{"formula": "Al", "sg": "Fm-3m", "case": "+1.12% shear strain between [001] and [110]", "xc": "HSE06", "density of states within about 0.2 eV of the Fermi level [states/eV per atom]": 0.348, "mean Fermi velocity [10⁵ m/s]": 15.91}
{"formula": "RhCu2Al2 intermetallic", "sg": "P3m1, no. 156", "xc": "HSE06", "density of states within about 0.2 eV of the Fermi level [states/eV per atom]": 0.362}
{"formula": "Ca2FeCo3Si2P2", "sg": "C2, no. 5", "case": "under biaxial strain of +2.4% in the (001) plane, other dimensions fixed", "xc": "r²SCAN", "density of states within about 0.2 eV of the Fermi level [states/eV per atom]": 0.450, "energy relative to the unstrained cell [meV/atom]": 13.42, "mean in-plane stress, positive in tension [GPa]": 5.776}
{"formula": "GeSi8C", "sg": "R3m, no. 160", "case": "+1% biaxial strain parallel to (10-10)", "xc": "r²SCAN", "density of states within about 0.2 eV of the Fermi level [states/eV per atom]": 0.040, "energy relative to the unstrained cell [meV/atom]": 2.501, "mean in-plane stress, positive in tension [GPa]": 2.178}